First-principles data

gas-phase reaction HfCpCl3 + HOSiH2OSiH2OH → Hf(OSiH2OSiH2OH)CpCl2 + HCl, second reactant: a molecular model of a pair of neighbouring silanols; surface modeled: silica by ωB97X-D3(BJ) (remark: the new group bends back onto the metal, which a surface may not allow) => r_Hf–O (new bond in product 1) 1.97 Å, Hf–O Mayer bond order in the first product (new bond) 0.94, r_H–O (new bond in product 1) 0.97 Å, H–O Mayer bond order in the first product (new bond) 0.88, Hirshfeld charge of Hf in the first product 0.62 e
the second transition state in the aqueous cleavage of the Hf-O bond of Hf(OSiH3)2(OH)-OSiH3 (a cluster model of a silicate of Hf) by HF with H3O⁺, 3 further explicit waters, etchant at 1 mol/L, its parts already together, a path on which the metal first binds the new group; at this point: H transfer by B3LYP-D4/C-PCM => internuclear distance of the scissile Hf–O bond to the leaving group 2.170 Å, imaginary frequency (absolute value) 486 cm-1
gas-phase proton-transfer reaction Hf(CH3O)4 + CH3CH2OH → Hf(CH3CH2O)(CH3O)3 + CH3OH by ωB97X-D3(BJ) => length of the reacting Hf–O bond in the first reactant 1.93 Å, Mayer bond index for the Hf-O bond that reacts in the first reactant 0.98, net charge on the Hf atom in reactant 1 by Hirshfeld partitioning 0.88 e, r(H-O) for the reacting bond of reactant 2 0.96 Å, Mayer bond order in reactant 2 of the H–O bond involved in the reaction 0.98
gas-phase Hf(CH3O)4 + AlCl3 ligand-exchange product complex before dissociation into Hf(CH3O)3Cl and Al(CH3O)Cl2, multiplicity: singlet by ωB97X-D3(BJ) => d(Hf–O) for the bond broken by the reaction 2.19 Å, MBO(Hf–O) for the bond broken during the reaction 0.45, d(Al–Cl) for the bond broken by the reaction 4.72 Å, MBO(Al–Cl) for the bond broken during the reaction 0.00, Hf–Cl separation for the bond created by the reaction 2.40 Å, MBO of the Hf–Cl bond that forms in the reaction 0.97
second intermediate in the aqueous cleavage of the Hf-O bond of Hf(OSiH3)2(OH)-OSiH3 (a cluster model of a silicate of Hf) by F⁻, 3 further explicit waters, etchant at 1 mol/L, a path on which the metal first binds the new group; at this point: with the bond whole and a new group other than water on the metal by B3LYP-D4/C-PCM => internuclear distance of the scissile Hf–O bond to the leaving group 2.327 Å, new-bond length d(Hf–F) 2.039 Å, angle of the new bond relative to the bond to the leaving group 83 deg